First-principles data

| formula | system | method | remark | reaction energy of the ligand's uptake [eV] |
|---|---|---|---|---|
| five-coordinate site of α-AlF3(01-12) | reaction Al* + F* + HBr(g) → AlBr* + HF(g) at a top Al atom (originally bonded to 5 F), surface area of 1.92 nm² per cell | rev-vdW-DF2//r2SCAN+rVV10 | not checked against measurements; a state may be metastable | 1.02 |
| fluorinated alpha-Al2O3(0001), 10.2 F/nm² | reaction AlCl2* + F* + HCl(g) → AlCl3* + HF(g) at a top Al atom (originally bonded to 3 F and 3 O), with surface reconstruction, 1.37 nm² surface cell | ωB97M-V//r2SCAN+rVV10 | not checked against measurements; a state may be metastable; the starting site has a lower form; the surface has many rebuilt forms, and lower ones may exist | 0.56 |
| glassy HfF4 | reaction Hf(acac)3* + F* + Hacac(g) → Hf(acac)4* + HF(g) at a top Hf atom (originally bonded to 6 F), surface area of 1.39 nm² per cell | ωB97M-V//r2SCAN+rVV10 | not checked against measurements; a state may be metastable; crowded by its periodic images; includes a rearrangement of the surface; one site of one small amorphous model | 0.79 |
| HfF4(100) with one added HfF4 unit | reaction HfCl2* + F* + HCl(g) → HfCl3* + HF(g) at the added Hf atom (originally bonded to 6 F), 1.52 nm² cell | RPBE//r2SCAN+rVV10 | not checked against measurements | -0.18 |
| F-covered monoclinic HfO2(-111), 18.3 F atoms/nm² | reaction Hf(dmae)* + F* + Hdmae(g) → Hf(dmae)2* + HF(g) (dmae = 2-dimethylaminoethoxide) at a top Hf atom (originally bonded to already come out onto the surface, 6.3 Å from its site, and has 6 F), with surface reconstruction, 1.31 nm² surface cell | ωB97M-V//r2SCAN+rVV10 | not checked against measurements; includes a rearrangement of the surface; the last uptake includes an O atom's return to its site; the surface has many rebuilt forms, and lower ones may exist; the surface is metastable, as it has a lower form | -0.98 |
| β-ZrF4(100) surface | reaction Zr* + NH3(g) → Zr(NH3)* at a top Zr atom (originally bonded to 6 F), surface area of 1.54 nm² per cell | RPBE//r2SCAN+rVV10 | not checked against measurements | -0.78 |